Computed values

According to DLPNO-CCSD(T)/CBS//B3LYP-D4 plus ωB97M-V/SMD solvation, the aqueous oxidation of the Si-Si bond of SiH(OH)-SiH2 in the ring SiH(OH)(SiH2)3 (a cluster model of amorphous silicon) by HO2⁻ (3 further explicit waters, etchant at 1 mol/L, multistep oxidation) (remark: this method missed its lab check) has a largest free energy barrier at 25 °C measured from the reactants or any preceding on- or off-pathway minimum of 29.1 kJ/mol and a log10 k (Eyring, per bond, k in s⁻¹, 25 °C, 1 M etchant) of 7.7.
At the ωB97M-V/SMD//B3LYP-D4 level, the aqueous cleavage of the Ga-O bond of Ga(OH)₂(H₂O)-OSi(OH)₃ (a cluster model of a silicate of Ga) by acid hydrolysis with H₃O⁺ (3 further explicit waters, etchant at 1 mol/L, hydrolysis) (remark: this method missed its lab check; the metal has fewer neighbors than in many solids, so may react far more easily than its film; the metal may hold too few waters; ωB97M-V's barriers on metals are below measured ones; forms with a further bridge, which can be much lower, were left out) shows a ΔG‡(25 °C, largest rise from reactants or any earlier minimum) of 36.6 kJ/mol and a log10 k (Eyring, per bond, k in s⁻¹, 25 °C, 1 M etchant) of 6.4.
According to LC-ωPBE-D3(BJ)/SMD//B3LYP-D4, the Si(OH)₂O(SiH₂O) ring + OH⁻ reaction (aqueous, Si-O cleavage at Si(OH)₂-O, strained SiO₂ cluster model) (3 further explicit waters, etchant at 1 mol/L, a second alternative to the lowest path found, associative path) (remark: this method missed its lab check) has a ΔG‡(25 °C, largest rise from reactants or any earlier minimum) of 42.3 kJ/mol.
At the PBE0-D3(BJ)/SMD//B3LYP-D4 level, the aqueous cleavage of the Si-Si bond of SiF3-SiH2F (a cluster model of silicon) by water (3 further explicit waters, in pure water, associative path) (remark: this method missed its lab check) shows a ΔG‡(25 °C, largest rise from reactants or any earlier minimum) of 82.8 kJ/mol and a log10 of the per-bond transition state theory rate in s⁻¹ at 25 °C in pure H2O of -1.7.
At the ωB97M-V/SMD//B3LYP-D4 level, the oxidation of the Si–H bond in the silicon cluster model Si(SiH₃)₃–H by HO₂⁻ in aqueous solution (4 further explicit waters, etchant at 1 mol/L, multistep oxidation) (remark: this method missed its lab check; probably too high, as this functional overestimates saddles with a long O-O bond) shows a ΔG‡(25 °C, largest rise from reactants or any earlier minimum) of 96.7 kJ/mol, a log10 k (Eyring, per bond, k in s⁻¹, 25 °C, 1 M etchant) of -4.2 and a log10 k_Eyring (second order, per bond, k in L mol⁻¹ s⁻¹, dilute limit, 25 °C) of -4.2.
According to LC-ωPBE-D3(BJ)/SMD//B3LYP-D4, the aqueous oxidation of the Ge-Si bond of Ge(SiH3)2(OH)-SiH3 (a cluster model of SiGe) by H2O2 with F⁻ (3 further explicit waters, etchant at 1 mol/L, its parts already together, multistep oxidation) (remark: this method missed its lab check; ωB97M-V's barriers for Ge and SiGe are far above those from measured etch rates) has a ΔG‡(25 °C, largest rise from reactants or any earlier minimum) of 99.8 kJ/mol and a log10 of the pseudo-first-order Eyring rate constant per bond in s⁻¹ at 25 °C and 1 mol/L preassociated etchant of -4.7.
According to LC-ωPBE-D3(BJ)/SMD//B3LYP-D4, OH⁻-mediated Ge–Si bond scission in the SiGe model cluster Ge(SiH₃)(OH)₂-SiH₃ in water (4 further explicit waters, etchant at 1 mol/L, associative path) (remark: this method missed its lab check; ωB97M-V's barriers for Ge and SiGe are far above those from measured etch rates) has a ΔG‡(25 °C, largest rise from reactants or any earlier minimum) of 88.7 kJ/mol and a log10 k (Eyring, per bond, k in s⁻¹, 25 °C, 1 M etchant) of -2.8.
At the PBE0-D3(BJ)/SMD//B3LYP-D4 level, the reaction of H₃O⁺(aq) with the SiO₂ model cluster Si(OSiH₃)F₂-OSiH₃ that hydrolyzes the Si–O bond (1 further explicit water, etchant at 1 mol/L, associative path) (remark: this method missed its lab check; with so few waters the barrier may be far off) shows a ΔG‡(25 °C, largest rise from reactants or any earlier minimum) of 108.0 kJ/mol and a log10 k (Eyring, per bond, k in s⁻¹, 25 °C, 1 M etchant) of -6.1.
According to r2SCAN-D4/SMD//B3LYP-D4, the aqueous-phase oxidation of the germanium–silicon bond in GeH(SiH₃)₂-SiH₃ (a model cluster for SiGe) using H₂O₂ as the oxidant along with HF (3 further explicit waters, etchant at 1 mol/L, its parts already together, multistep oxidation) (remark: this method missed its lab check; ωB97M-V's barriers for Ge and SiGe are far above those from measured etch rates) has a ΔG‡(25 °C, largest rise from reactants or any earlier minimum) of 100.3 kJ/mol and a log10 of the pseudo-first-order Eyring rate constant per bond in s⁻¹ at 25 °C and 1 mol/L preassociated etchant of -4.8.
According to ωB97M-V/C-PCM//B3LYP-D4, the aqueous cleavage of the Ge-O bond of Ge(OH)3-OSiH3 (a cluster model of SiGe's oxide) by HF2⁻ (no further explicit waters, etchant at 1 mol/L, associative path) (remark: this method missed its lab check; with so few waters the barrier may be far off) has a ΔG‡(25 °C, largest rise from reactants or any earlier minimum) of 30.0 kJ/mol and a log10 k (Eyring, per bond, k in s⁻¹, 25 °C, 1 M etchant) of 7.5.
According to ωB97M-V/SMD//B3LYP-D4, the reaction of the F⁻ anion with Si(OSiH₃)(OH)₂–OSiH₃ (model compound for SiO₂) that cleaves the Si–O linkage in water (1 further explicit water, etchant at 1 mol/L, associative path) (remark: this method missed its lab check; with so few waters the barrier may be far off) has a ΔG‡(25 °C, largest rise from reactants or any earlier minimum) of 45.7 kJ/mol, a log10 k (Eyring, per bond, k in s⁻¹, 25 °C, 1 M etchant) of 4.8 and a log10 k_Eyring (second order, per bond, k in L mol⁻¹ s⁻¹, dilute limit, 25 °C) of 7.7.
According to LC-ωPBE-D3(BJ)/SMD//B3LYP-D4, the Ta–N bond-breaking reaction of TaO(OH)₂-NHTaO(OH)₂ (a cluster representing an oxidized tantalum nitride surface) with F⁻ in water (3 further explicit waters, etchant at 1 mol/L, a path on which the metal first binds the new group) (remark: this method missed its lab check; the metal has fewer neighbors than in many solids, so may react far more easily than its film; the metal may hold too few waters; ωB97M-V's barriers on metals are below measured ones; forms with a further bridge, which can be much lower, were left out) has a ΔG‡(25 °C, largest rise from reactants or any earlier minimum) of 44.0 kJ/mol and a log10 k (Eyring, per bond, k in s⁻¹, 25 °C, 1 M etchant) of 5.1.
At the ωB97M-V/C-PCM//B3LYP-D4 level, aqueous-phase scission of the germanium–oxygen bond in GeH(SiH₃)₂-OH (a molecular model for SiGe) by HF (3 further explicit waters, etchant at 1 mol/L, an alternative to the lowest path found, direct path with no adduct) (remark: this method missed its lab check) shows a ΔG‡(25 °C, largest rise from reactants or any earlier minimum) of 71.2 kJ/mol.
According to ωB97M-V/SMD//B3LYP-D4, the aqueous-phase water attack that cleaves the Si-C bond of a low-k carbon-doped oxide model (the Si(OH)₃-CH₃ cluster) (no further explicit waters, etchant at 1 mol/L, direct path with no adduct) (remark: this method missed its lab check) has a ΔG‡(25 °C, largest rise from reactants or any earlier minimum) of 210.5 kJ/mol and a log10 of the per-bond transition state theory rate in s⁻¹ at 25 °C in pure H2O of -24.1.
At the ωB97M-V/C-PCM//B3LYP-D4 level, the aqueous cleavage of the In-O bond of In(OH)F(H2O)-OIn(OH)2(H2O) (a cluster model of In2O3) by HF with H3O⁺ (3 further explicit waters, etchant at 1 mol/L, its parts already together, a path on which the metal first binds the new group) (remark: this method missed its lab check; a structure keeps a stray imaginary mode; the metal has fewer neighbors than in many solids, so may react far more easily than its film; the metal may hold too few waters; ωB97M-V's barriers on metals are below measured ones; forms with a further bridge, which can be much lower, were left out) shows a ΔG‡(25 °C, largest rise from reactants or any earlier minimum) of 48.5 kJ/mol and a log10 of the pseudo-first-order Eyring rate constant per bond in s⁻¹ at 25 °C and 1 mol/L preassociated etchant of 4.3.
At the ωB97M-V/C-PCM//B3LYP-D4 level, Si-Si cleavage by F⁻(aq) in SiGe modeled as the Si(OH)₃-Si(GeH₃)₃ cluster (3 further explicit waters, etchant at 1 mol/L, associative path) (remark: this method missed its lab check) shows a ΔG‡(25 °C, largest rise from reactants or any earlier minimum) of 40.0 kJ/mol and a log10 k (Eyring, per bond, k in s⁻¹, 25 °C, 1 M etchant) of 5.8.